Simulation summary

- ordered Cd0.5Hg0.5Te [P-6m2], initial space group Amm2: DFT-PBE ΔHf -0.16 eV atom⁻¹
- ordered Hg0.25Zn0.75S [P3m1], (0001) plane strained biaxially by +1.5%, remaining dimensions unchanged: DFT-PBE (remark: without LO-TO splitting) top zone-centre optical mode 310 1/cm
- Fe-Co-Pt compound FeCoPt [I4mm]: WC magnetic moment per atom 1.55 Bohr magnetons per atom
- hafnium silicide (HfSi) [Cmmm], initial space group Amm2: DFT-PBEsol (remark: doubtful: it includes the strain energy of another functional's geometry) ΔE (vs. Cmmm phase) 0.11 meV/atom
- Ag-Ni-Cu-Al compound AgNiCu2Al4 [Pmmm], (001) plane strained biaxially by +3%: DFT-PBE DOS within ~0.2 eV of EF 0.243 states/eV per atom, average in-plane stress (σxx + σyy)/2 (tensile > 0) 2.963 GPa
- tantalum tungsten carbide (TaWC2) [Imm2]: DFT-PBE atomic volume 10.9 Å³/atom
- InSc2BN4 [Cm], (010) plane strained biaxially by -0.75%: DFT-PBEsol maximum first-shell bond length around scandium 2.296 Å, out-of-plane strain normal to (010) 1.034 %
- gadolinium scandium oxide (GdScO3) [Pnma], (001) plane strained biaxially by +3%: LAK calculated VBM–CBM gap 4.67 eV